Simulation summary

amorphous Y2Si2O7, reaction Si-O + NH3 → Si-NH2 + H-O of one molecule with one Si-O bond, mean over 3 typical bonds | PBE0-D3(BJ) on r2SCAN+rVV10 geometries (remark: barely checked against measurements; a learned potential made the glass; probably about 0.2 eV too low, to judge by coupled cluster on molecules; the search is unsure in glasses with a metal; at some sites a higher saddle may lie on the way; at some sites it includes a lasting rearrangement of the glass; at some sites the H passes by way of another atom) | transition-state energy relative to the gas-phase molecule and pristine glass 2.41 eV
Ru at the Σ3 (111)[1-10] symmetric tilt grain boundary (coherent twin) in fcc Ir, 1.3 solute atoms per nm² | RPBE (remark: the same calculation in r2SCAN missed its lab check; the solute's site lies off the boundary plane) | min. E<sub>seg</sub>, E(most stable segregation site) − E(most stable site in bulk Ir) -0.03 eV
gas-phase dissociative electron attachment e⁻ + Zr(NMe2)3(OSiH3) → Zr(NMe2)3 + SiH3O⁻ | PBE0-D3(BJ)//ωB97X-D3(BJ) (remark: not checked against measurements) | thermochemical threshold at 0 K 2.62 eV
pristine In<sub>0.5</sub>Ga<sub>0.5</sub>As(110), S atom (in F3S, which has no bond to the surface; bonded to 3 F) of reacted SF6 (split into F3S (with no bond to the surface), F (on In), F (on As) and F (on Ga)), adsorbate coverage of 0.69 per nm² | r2SCAN on r2SCAN+rVV10 geometries (remark: the alloy is an ordered stand-in; other products may be lower) | net Bader charge of the sulfur atom in the ground state 2.65 e
bare, distorted (100) surface of cubic TaN, surface N atom (bonded to 5 Ta, and to Ti of the adsorbate; 0.6 Å below the adsorbate-free surface's top heavy atom) beside intact adsorbed TiCl4, adsorbate coverage of 0.65 per nm² | RPBE ΔSCF on r2SCAN+rVV10 geometries (remark: its lab check passed, but had no case like this; the thin slab distorts; the surface is metastable, as it has a lower form; the slab is probably too thin, so it may be 0.4 eV off) | N 1s core-level binding energy relative to E<sub>F</sub> (calibrated against one experimental peak) 398.14 eV | ΔBE(N 1s) vs. the substrate peak -0.31 eV
gaseous Ti(CF3)(OMe)3, name: trimethoxo(trifluoromethyl)titanium | G0W0@ωB97X-D3(BJ)//ωB97X-D3(BJ) (remark: not checked against measurements) | binding energy of occupied level 1, counted from the highest, with levels of like energy grouped 10.3 eV | binding energy of occupied level 2, counted from the highest, with levels of like energy grouped 10.9 eV | binding energy of occupied level 3, counted from the highest, with levels of like energy grouped 11.3 eV | binding energy of occupied level 4, counted from the highest, with levels of like energy grouped 11.8 eV | binding energy of occupied level 5, counted from the highest, with levels of like energy grouped 14.1 eV | binding energy of occupied level 6, counted from the highest, with levels of like energy grouped 14.6 eV
ZrSi<sub>2</sub> (Cmcm), vacancy-assisted Ge migration, substitutional on the Si site, bound to V_Si, lattice parameters c < a < b | r2SCAN | net atomic charge of Ge from Bader analysis, lowest-energy state -1.14 e | Ge magnetic moment in the lowest-energy configuration 0 Bohr magnetons | ΔV<sub>rel</sub> (ground state) -3.1 Å³ | shortest Ge–Si interatomic distance in the most stable configuration 2.40 Å | shortest Ge–Zr interatomic distance in the most stable configuration 2.72 Å
hexagonal La<sub>2</sub>O<sub>3</sub>, (N<sub>O</sub>–v<sub>La</sub>) defect complex, charge -3, spin 1/2, on the O site with 6 La at a mean 2.73 Å, about C1 symmetry, nucleus: O with 3 La at 2.28 to 2.31 Å, 3.44 Å from the atom with the most spin, mean of 2 alike | HSE06 (remark: the sign means little, as η is near 1) | ¹⁷O quadrupole coupling constant 0.96 MHz | η 0.90